one additional H atom incorporated in an amorphous TaN matrix, in one cell, at the highest saddle of the easiest endless path, with nearby atoms Ta 1.73, Ta 1.80, N 1.88 Å away by r2SCAN (remark: a learned potential made the glass) => Bader charge of H -0.57 e, rough partial volume of H 4.2 Å³, largest displacement of a host atom (one of N) 0.27 Å
one hydrogen atom at an oxygen vacancy site in amorphous InGaZnO4 with a low density of 5.24 g/cm³, charge 0, with H bonded to In at 1.75 Å, and 2.97 Å from the nearest O by r2SCAN (remark: a learned potential made the glass) => Bader charge of H -0.35 e
V_O+H complex in a-InGaO with In:Ga = 1:2, charge 0, with H bonded to Ga at 1.63 Å, In at 2.03 Å, and 2.55 Å from the nearest O by r2SCAN (remark: a learned potential made the glass) => Bader charge of H -0.46 e
titanium disilicide (TiSi2) [Fddd], interstitial H (H_i), another low site, H next to 2 Si and 2 Ti, 1.50 Å from the nearest ideal Si site by r2SCAN => Bader charge of H -0.73 e, Bader volume of H 4.7 Å³
V_O containing one H in amorphous In_1Ga_1Zn_2O_x, charge 0, with H bonded to Ga at 1.90 Å, Zn at 2.02 Å, In at 2.05 Å, and 2.50 Å from the nearest O by r2SCAN (remark: a learned potential made the glass) => Bader charge of H -0.44 e
V_O+H complex in a-InZnO with In:Zn = 1:5, charge 0, with H bonded to Zn at 1.71 Å, Zn at 1.73 Å, and 2.61 Å from the nearest O by r2SCAN (remark: a learned potential made the glass) => Bader charge of H -0.44 e
V_O containing one H in amorphous In_2Ga_3Zn_1O_x, charge 0, with H bonded to Zn at 1.73 Å, In at 1.84 Å, and 2.42 Å from the nearest O by r2SCAN (remark: a learned potential made the glass) => Bader charge of H -0.40 e